First-principles data

HSE06 with spin–orbit coupling gives p-type transport in half-Heusler titanium cobalt antimonide a Seebeck coefficient at 600 K and a carrier concentration of 1e+18 cm⁻³ of 739 μV K⁻¹, a Seebeck coefficient at 600 K and a carrier concentration of 1e+19 cm⁻³ of 541 μV K⁻¹, a Seebeck coefficient at 600 K and a carrier concentration of 1e+20 cm⁻³ of 345 μV K⁻¹ and a Seebeck coefficient at 600 K and a carrier concentration of 1e+21 cm⁻³ of 168 μV K⁻¹.
HSE06 with spin–orbit coupling predicts that negative charge carriers (e⁻) in AuPb$_{2}$I$_{7}$ (P$\bar{1}$) has a Seebeck coefficient at 600 K and a carrier concentration of 1e+18 cm⁻³ of -694 μV K⁻¹, a Seebeck coefficient at 600 K and a carrier concentration of 1e+19 cm⁻³ of -496 μV K⁻¹, a Seebeck coefficient at 600 K and a carrier concentration of 1e+20 cm⁻³ of -297 μV K⁻¹ and a Seebeck coefficient at 600 K and a carrier concentration of 1e+21 cm⁻³ of -95 μV K⁻¹.
HSE06 with spin–orbit coupling gives negative charge carriers (e⁻) in ZnSr$_{2}$Te$_{2}$F$_{2}$ (P$\bar{4}$m2) a Seebeck coefficient at 600 K and a carrier concentration of 1e+18 cm⁻³ of -430 μV K⁻¹, a Seebeck coefficient at 600 K and a carrier concentration of 1e+19 cm⁻³ of -241 μV K⁻¹, a Seebeck coefficient at 600 K and a carrier concentration of 1e+20 cm⁻³ of -116 μV K⁻¹ and a Seebeck coefficient at 600 K and a carrier concentration of 1e+21 cm⁻³ of -108 μV K⁻¹.
HSE06 with spin–orbit coupling gives negative charge carriers (e⁻) in Cu$_{3}$AsO$_{4}$ (I$\bar{4}$2m) a Seebeck coefficient at 600 K and a carrier concentration of 1e+18 cm⁻³ of -282 μV K⁻¹, a Seebeck coefficient at 600 K and a carrier concentration of 1e+19 cm⁻³ of -231 μV K⁻¹ and a Seebeck coefficient at 600 K and a carrier concentration of 1e+20 cm⁻³ of -87 μV K⁻¹.
r2SCAN with spin–orbit coupling gives holes in K2ZnCr4O14·2H2O (P-1) (remark: The holes are so heavy that they may hop rather than move in bands, which the calculation assumes) a Seebeck coefficient at 600 K and a carrier concentration of 1e+18 cm⁻³ of 813 μV K⁻¹, a Seebeck coefficient at 600 K and a carrier concentration of 1e+19 cm⁻³ of 615 μV K⁻¹, a Seebeck coefficient at 600 K and a carrier concentration of 1e+20 cm⁻³ of 416 μV K⁻¹ and a Seebeck coefficient at 600 K and a carrier concentration of 1e+21 cm⁻³ of 219 μV K⁻¹.
HSE06 with spin–orbit coupling gives negative charge carriers (e⁻) in Ga$_{2}$Cu$_{2}$TeS$_{3}$ (C2) a Seebeck coefficient at 600 K and a carrier concentration of 1e+18 cm⁻³ of -366 μV K⁻¹, a Seebeck coefficient at 600 K and a carrier concentration of 1e+19 cm⁻³ of -182 μV K⁻¹ and a Seebeck coefficient at 600 K and a carrier concentration of 1e+20 cm⁻³ of -61 μV K⁻¹.
HSE06 with spin–orbit coupling gives p-type transport in TaInMg$_{2}$O$_{6}$ (R3) a Seebeck coefficient at 600 K and a carrier concentration of 1e+18 cm⁻³ of 801 μV K⁻¹, a Seebeck coefficient at 600 K and a carrier concentration of 1e+19 cm⁻³ of 603 μV K⁻¹, a Seebeck coefficient at 600 K and a carrier concentration of 1e+20 cm⁻³ of 406 μV K⁻¹ and a Seebeck coefficient at 600 K and a carrier concentration of 1e+21 cm⁻³ of 218 μV K⁻¹.
HSE06 with spin–orbit coupling predicts that p-type transport in LiRbBr$_{2}$ (Cmcm) has a Seebeck coefficient at 600 K and a carrier concentration of 1e+18 cm⁻³ of 729 μV K⁻¹, a Seebeck coefficient at 600 K and a carrier concentration of 1e+19 cm⁻³ of 531 μV K⁻¹, a Seebeck coefficient at 600 K and a carrier concentration of 1e+20 cm⁻³ of 333 μV K⁻¹ and a Seebeck coefficient at 600 K and a carrier concentration of 1e+21 cm⁻³ of 138 μV K⁻¹.
HSE06 with spin–orbit coupling predicts that p-type transport in In$_{4}$P$_{6}$N$_{12}$S (Cm) has a Seebeck coefficient at 600 K and a carrier concentration of 1e+18 cm⁻³ of 700 μV K⁻¹, a Seebeck coefficient at 600 K and a carrier concentration of 1e+19 cm⁻³ of 502 μV K⁻¹, a Seebeck coefficient at 600 K and a carrier concentration of 1e+20 cm⁻³ of 304 μV K⁻¹ and a Seebeck coefficient at 600 K and a carrier concentration of 1e+21 cm⁻³ of 112 μV K⁻¹.
HSE06 with spin–orbit coupling predicts that electrons in rock-salt YSb (Fm-3m) has a Seebeck coefficient at 600 K and a carrier concentration of 1e+18 cm⁻³ of -16 μV K⁻¹, a Seebeck coefficient at 600 K and a carrier concentration of 1e+19 cm⁻³ of -16 μV K⁻¹, a Seebeck coefficient at 600 K and a carrier concentration of 1e+20 cm⁻³ of -17 μV K⁻¹ and a Seebeck coefficient at 600 K and a carrier concentration of 1e+21 cm⁻³ of -20 μV K⁻¹.
HSE06 with spin–orbit coupling predicts that negative charge carriers (e⁻) in RbAuSe$_{2}$O$_{8}$ (C2/m) has a Seebeck coefficient at 600 K and a carrier concentration of 1e+18 cm⁻³ of -750 μV K⁻¹, a Seebeck coefficient at 600 K and a carrier concentration of 1e+19 cm⁻³ of -552 μV K⁻¹, a Seebeck coefficient at 600 K and a carrier concentration of 1e+20 cm⁻³ of -352 μV K⁻¹ and a Seebeck coefficient at 600 K and a carrier concentration of 1e+21 cm⁻³ of -147 μV K⁻¹.
r2SCAN with spin–orbit coupling predicts that electrons in NbRhGe (Pnma) (remark: The undoped crystal's own electrons and holes change the coefficient by 10 μV/K or more up to 10²¹ per cm³ at 300 K, up to 10²¹ at 600 K and up to 10²¹ at 900 K, and the second set's often at heavier doping and lower temperature too. Those values, of which some even have their sign reversed, hang on the overlap, and on giving electrons and holes the same relaxation time. HSE06 gives these bands no gap) has a Seebeck coefficient at 600 K and a carrier concentration of 1e+18 cm⁻³ of 15 μV K⁻¹, a Seebeck coefficient at 600 K and a carrier concentration of 1e+19 cm⁻³ of 15 μV K⁻¹, a Seebeck coefficient at 600 K and a carrier concentration of 1e+20 cm⁻³ of 13 μV K⁻¹ and a Seebeck coefficient at 600 K and a carrier concentration of 1e+21 cm⁻³ of -12 μV K⁻¹.
r2SCAN with spin–orbit coupling gives negative charge carriers (e⁻) in InZn$_{3}$CuS$_{5}$ (P1) a Seebeck coefficient at 600 K and a carrier concentration of 1e+18 cm⁻³ of -372 μV K⁻¹, a Seebeck coefficient at 600 K and a carrier concentration of 1e+19 cm⁻³ of -187 μV K⁻¹ and a Seebeck coefficient at 600 K and a carrier concentration of 1e+20 cm⁻³ of -61 μV K⁻¹.
r2SCAN with spin–orbit coupling predicts that p-type transport in Cu$_{3}$PSe$_{2}$S$_{2}$ (Pmn2$_{1}$) (remark: The undoped crystal's own electrons and holes change the coefficient by 10 μV/K or more up to 10¹⁹ per cm³ at 900 K, and the second set's often at heavier doping and lower temperature too. Those values hang on the gap, and on giving electrons and holes the same relaxation time. r2SCAN usually makes a gap too narrow. HSE06 gives these bands a gap of 1.56 eV) has a Seebeck coefficient at 600 K and a carrier concentration of 1e+18 cm⁻³ of 654 μV K⁻¹, a Seebeck coefficient at 600 K and a carrier concentration of 1e+19 cm⁻³ of 461 μV K⁻¹, a Seebeck coefficient at 600 K and a carrier concentration of 1e+20 cm⁻³ of 270 μV K⁻¹ and a Seebeck coefficient at 600 K and a carrier concentration of 1e+21 cm⁻³ of 119 μV K⁻¹.
HSE06 with spin–orbit coupling predicts that holes in PtS (P42/mmc) has a Seebeck coefficient at 600 K and a carrier concentration of 1e+18 cm⁻³ of 622 μV K⁻¹, a Seebeck coefficient at 600 K and a carrier concentration of 1e+19 cm⁻³ of 427 μV K⁻¹, a Seebeck coefficient at 600 K and a carrier concentration of 1e+20 cm⁻³ of 252 μV K⁻¹ and a Seebeck coefficient at 600 K and a carrier concentration of 1e+21 cm⁻³ of 128 μV K⁻¹.
r2SCAN with spin–orbit coupling gives negative charge carriers (e⁻) in SrGeWO$_{6}$ (P312) a Seebeck coefficient at 600 K and a carrier concentration of 1e+18 cm⁻³ of -608 μV K⁻¹, a Seebeck coefficient at 600 K and a carrier concentration of 1e+19 cm⁻³ of -411 μV K⁻¹, a Seebeck coefficient at 600 K and a carrier concentration of 1e+20 cm⁻³ of -221 μV K⁻¹ and a Seebeck coefficient at 600 K and a carrier concentration of 1e+21 cm⁻³ of -67 μV K⁻¹.
r2SCAN with spin–orbit coupling predicts that p-type transport in Cu$_{2}$CaO$_{4}$ (Pmna) (remark: The undoped crystal's own electrons and holes change the coefficient by 10 μV/K or more up to 10¹⁹ per cm³ at 900 K, and the second set's often at heavier doping and lower temperature too. Those values, of which some even have their sign reversed, hang on the gap, and on giving electrons and holes the same relaxation time. r2SCAN usually makes a gap too narrow. HSE06 gives these bands a gap of 2.52 eV) has a Seebeck coefficient at 600 K and a carrier concentration of 1e+18 cm⁻³ of 805 μV K⁻¹, a Seebeck coefficient at 600 K and a carrier concentration of 1e+19 cm⁻³ of 608 μV K⁻¹, a Seebeck coefficient at 600 K and a carrier concentration of 1e+20 cm⁻³ of 410 μV K⁻¹ and a Seebeck coefficient at 600 K and a carrier concentration of 1e+21 cm⁻³ of 219 μV K⁻¹.
HSE06 with spin–orbit coupling gives p-type transport in titanite-type AlCaSiO$_{4}$F a Seebeck coefficient at 600 K and a carrier concentration of 1e+18 cm⁻³ of 777 μV K⁻¹, a Seebeck coefficient at 600 K and a carrier concentration of 1e+19 cm⁻³ of 579 μV K⁻¹, a Seebeck coefficient at 600 K and a carrier concentration of 1e+20 cm⁻³ of 382 μV K⁻¹ and a Seebeck coefficient at 600 K and a carrier concentration of 1e+21 cm⁻³ of 200 μV K⁻¹.
r2SCAN with spin–orbit coupling predicts that p-type transport in BaN$_{3}$Cl (P2$_{1}$/m) (remark: The holes are so heavy that they may hop rather than move in bands, which the calculation assumes) has a Seebeck coefficient at 600 K and a carrier concentration of 1e+18 cm⁻³ of 838 μV K⁻¹, a Seebeck coefficient at 600 K and a carrier concentration of 1e+19 cm⁻³ of 639 μV K⁻¹, a Seebeck coefficient at 600 K and a carrier concentration of 1e+20 cm⁻³ of 441 μV K⁻¹ and a Seebeck coefficient at 600 K and a carrier concentration of 1e+21 cm⁻³ of 241 μV K⁻¹.
r2SCAN with spin–orbit coupling predicts that p-type transport in NbTaCaO$_{6}$ (P$\bar{3}$1c) has a Seebeck coefficient at 600 K and a carrier concentration of 1e+18 cm⁻³ of 825 μV K⁻¹, a Seebeck coefficient at 600 K and a carrier concentration of 1e+19 cm⁻³ of 626 μV K⁻¹, a Seebeck coefficient at 600 K and a carrier concentration of 1e+20 cm⁻³ of 428 μV K⁻¹ and a Seebeck coefficient at 600 K and a carrier concentration of 1e+21 cm⁻³ of 232 μV K⁻¹.
r2SCAN with spin–orbit coupling predicts that electrons in LuOI (P4/nmm) has a Seebeck coefficient at 600 K and a carrier concentration of 1e+18 cm⁻³ of -724 μV K⁻¹, a Seebeck coefficient at 600 K and a carrier concentration of 1e+19 cm⁻³ of -526 μV K⁻¹, a Seebeck coefficient at 600 K and a carrier concentration of 1e+20 cm⁻³ of -328 μV K⁻¹ and a Seebeck coefficient at 600 K and a carrier concentration of 1e+21 cm⁻³ of -132 μV K⁻¹.
HSE06 with spin–orbit coupling gives p-type transport in HgGeS (P3m1) a Seebeck coefficient at 600 K and a carrier concentration of 1e+18 cm⁻³ of 697 μV K⁻¹, a Seebeck coefficient at 600 K and a carrier concentration of 1e+19 cm⁻³ of 499 μV K⁻¹, a Seebeck coefficient at 600 K and a carrier concentration of 1e+20 cm⁻³ of 302 μV K⁻¹ and a Seebeck coefficient at 600 K and a carrier concentration of 1e+21 cm⁻³ of 122 μV K⁻¹.
HSE06 with spin–orbit coupling gives negative charge carriers (e⁻) in InLaSe$_{2}$ (Amm2) a Seebeck coefficient at 600 K and a carrier concentration of 1e+18 cm⁻³ of -62 μV K⁻¹, a Seebeck coefficient at 600 K and a carrier concentration of 1e+19 cm⁻³ of -346 μV K⁻¹, a Seebeck coefficient at 600 K and a carrier concentration of 1e+20 cm⁻³ of -200 μV K⁻¹ and a Seebeck coefficient at 600 K and a carrier concentration of 1e+21 cm⁻³ of -63 μV K⁻¹.
r2SCAN with spin–orbit coupling predicts that p-type transport in W$_{2}$ScCuO$_{8}$ (P$\bar{1}$) (remark: The undoped crystal's own electrons and holes change the coefficient by 10 μV/K or more up to 10¹⁹ per cm³ at 900 K, and the second set's often at heavier doping and lower temperature too. Those values, of which some even have their sign reversed, hang on the gap, and on giving electrons and holes the same relaxation time. r2SCAN usually makes a gap too narrow. HSE06 gives these bands a gap of 2.08 eV) has a Seebeck coefficient at 600 K and a carrier concentration of 1e+18 cm⁻³ of 741 μV K⁻¹, a Seebeck coefficient at 600 K and a carrier concentration of 1e+19 cm⁻³ of 544 μV K⁻¹, a Seebeck coefficient at 600 K and a carrier concentration of 1e+20 cm⁻³ of 348 μV K⁻¹ and a Seebeck coefficient at 600 K and a carrier concentration of 1e+21 cm⁻³ of 163 μV K⁻¹.
r2SCAN with spin–orbit coupling gives negative charge carriers (e⁻) in InNaCs$_{2}$F$_{6}$ (Fm$\bar{3}$m) a Seebeck coefficient at 600 K and a carrier concentration of 1e+18 cm⁻³ of -512 μV K⁻¹, a Seebeck coefficient at 600 K and a carrier concentration of 1e+19 cm⁻³ of -316 μV K⁻¹ and a Seebeck coefficient at 600 K and a carrier concentration of 1e+20 cm⁻³ of -138 μV K⁻¹.
r2SCAN with spin–orbit coupling gives electrons in LaInF6 (Fm-3m) a Seebeck coefficient at 600 K and a carrier concentration of 1e+18 cm⁻³ of -553 μV K⁻¹, a Seebeck coefficient at 600 K and a carrier concentration of 1e+19 cm⁻³ of -356 μV K⁻¹, a Seebeck coefficient at 600 K and a carrier concentration of 1e+20 cm⁻³ of -171 μV K⁻¹ and a Seebeck coefficient at 600 K and a carrier concentration of 1e+21 cm⁻³ of -37 μV K⁻¹.
r2SCAN with spin–orbit coupling gives p-type transport in ErKS$_{2}$ (R$\bar{3}$m) a Seebeck coefficient at 600 K and a carrier concentration of 1e+18 cm⁻³ of 628 μV K⁻¹, a Seebeck coefficient at 600 K and a carrier concentration of 1e+19 cm⁻³ of 432 μV K⁻¹, a Seebeck coefficient at 600 K and a carrier concentration of 1e+20 cm⁻³ of 246 μV K⁻¹ and a Seebeck coefficient at 600 K and a carrier concentration of 1e+21 cm⁻³ of 99 μV K⁻¹.
r2SCAN with spin–orbit coupling predicts that p-type transport in Ga$_{2}$Se$_{5}$ (I4/m) has a Seebeck coefficient at 600 K and a carrier concentration of 1e+18 cm⁻³ of 736 μV K⁻¹, a Seebeck coefficient at 600 K and a carrier concentration of 1e+19 cm⁻³ of 538 μV K⁻¹, a Seebeck coefficient at 600 K and a carrier concentration of 1e+20 cm⁻³ of 340 μV K⁻¹ and a Seebeck coefficient at 600 K and a carrier concentration of 1e+21 cm⁻³ of 145 μV K⁻¹.
HSE06 with spin–orbit coupling gives p-type transport in TlPd$_{3}$H (Pm$\bar{3}$m) a Seebeck coefficient at 600 K and a carrier concentration of 1e+18 cm⁻³ of 15 μV K⁻¹, a Seebeck coefficient at 600 K and a carrier concentration of 1e+19 cm⁻³ of 15 μV K⁻¹, a Seebeck coefficient at 600 K and a carrier concentration of 1e+20 cm⁻³ of 15 μV K⁻¹ and a Seebeck coefficient at 600 K and a carrier concentration of 1e+21 cm⁻³ of 16 μV K⁻¹.
r2SCAN with spin–orbit coupling predicts that negative charge carriers (e⁻) in BiLuO$_{4}$ (P2/c) (remark: The undoped crystal's own electrons and holes change the coefficient by 10 μV/K or more up to 10¹⁸ per cm³ at 900 K, and the second set's often at heavier doping and lower temperature too. Those values hang on the gap, and on giving electrons and holes the same relaxation time. r2SCAN usually makes a gap too narrow. HSE06 gives these bands a gap of 2.06 eV) has a Seebeck coefficient at 600 K and a carrier concentration of 1e+18 cm⁻³ of -442 μV K⁻¹, a Seebeck coefficient at 600 K and a carrier concentration of 1e+19 cm⁻³ of -249 μV K⁻¹ and a Seebeck coefficient at 600 K and a carrier concentration of 1e+20 cm⁻³ of -96 μV K⁻¹.
r2SCAN with spin–orbit coupling gives holes in IrGa3 (P42/mnm) (remark: The undoped crystal's own electrons and holes change the coefficient by 10 μV/K or more up to 10²⁰ per cm³ at 300 K, up to 10²⁰ at 600 K and up to 10²¹ at 900 K, and the second set's often at heavier doping and lower temperature too. Those values, of which some even have their sign reversed, hang on the gap, and on giving electrons and holes the same relaxation time. HSE06 gives these bands no gap) a Seebeck coefficient at 600 K and a carrier concentration of 1e+18 cm⁻³ of 11 μV K⁻¹, a Seebeck coefficient at 600 K and a carrier concentration of 1e+19 cm⁻³ of 26 μV K⁻¹, a Seebeck coefficient at 600 K and a carrier concentration of 1e+20 cm⁻³ of 136 μV K⁻¹ and a Seebeck coefficient at 600 K and a carrier concentration of 1e+21 cm⁻³ of 130 μV K⁻¹.
HSE06 with spin–orbit coupling gives negative charge carriers (e⁻) in BaAs$_{2}$O$_{6}$ (C2/c) a Seebeck coefficient at 600 K and a carrier concentration of 1e+18 cm⁻³ of -495 μV K⁻¹, a Seebeck coefficient at 600 K and a carrier concentration of 1e+19 cm⁻³ of -299 μV K⁻¹ and a Seebeck coefficient at 600 K and a carrier concentration of 1e+20 cm⁻³ of -126 μV K⁻¹.